Computed values

tetragonal double perovskite strontium zinc tungstate(100) slab, t$_{film}$ = 5.5 Å
functional: r2SCAN meta-GGA
valence band maximum below the vacuum level: 5.14 eV

ε-ditungsten carbide(11$\bar{2}$0) slab, t$_{film}$ = 10.4 Å
functional: GGA-PBEsol
surface energy γ: 3.66 J/m2

Y-Ti-Cu-Pd compound YTiCu$_3$Pd$_3$ [#6]
functional: HSE06 hybrid DFT
remark: doubtful: the cell and its end members may not have kept one structure
ΔH$_{mix}$ relative to YTiPd$_6$ (Pmm2) and YTiCu$_6$ (Pmm2): -45.12 meV per atom

AcHgO$_6$I [#149], neutral interstitial H atom, supercell size: 27 atoms
functional: GGA-PBEsol
computed max. energy gap near E$_F$: 1.214 eV
computed E$_{gap}$ (HOMO-LUMO): 0.030 eV

CrMnCoSi (chromium manganese cobalt silicide) [#216], (110) face, t$_{film}$ = 7.9 Å
functional: TASK
average DOS within approximately ±0.2 eV of the Fermi level: 0.368 states/eV per atom
spin polarization P close to the Fermi level: 27.42 %
maximum site-projected spin moment: 3.864 μ_B

HfNbMn2 [P4/mmm], (110) surface, 4.3 Å film
functional: DFT-LDA
average DOS within approximately ±0.2 eV of the Fermi level: 1.446 states/eV per atom
spin polarization P close to the Fermi level: -44.96 %
maximum site-projected spin moment: 1.393 μ_B

MgYAu2 [P4/mmm]
functional: WC
average DOS within approximately ±0.4 eV of the Fermi level: 0.524 states/eV per atom

SrCo$_2$GeP [#107], Pb at the Ge position, 1-in-5 replacement
functional: GGA-PBEsol
average DOS within approximately ±0.4 eV of the Fermi level: 0.615 states/eV per atom

bismuth sodium titanate [#99], neutral vacant Na site, supercell size: 40 atoms
functional: GGA-PBEsol
remark: doubtful
net magnetic moment of the simulation cell (spin only): 0.184 μ_B
maximum site-projected spin moment: 0.013 μ_B

TiMn$_2$O$_6$ (titanium manganese oxide) [#162], (10$\bar{1}$0) face, t$_{film}$ = 16.5 Å
functional: GAM
remark: not the ground state
maximum site-projected spin moment: 2.976 μ_B

NpSe$_3$ (neptunium selenide) [#11], free-standing 2D crystal, number of layers: 2
functional: HSE06+D3(BJ)
total magnetic moment per atom: 0.75 μB/atom

famatinite Cu$_3$SbS$_4$, Fe at the Cu position (site 1 of 2), 1-in-12 replacement
functional: r2SCAN meta-GGA
unit-cell edge length a: 5.410 angstrom
cell parameter along the c axis: 10.70 angstrom
average bond length at the dopant site (4 nearest neighbors): 2.273 angstrom
change in cell volume per atom: 1.078 %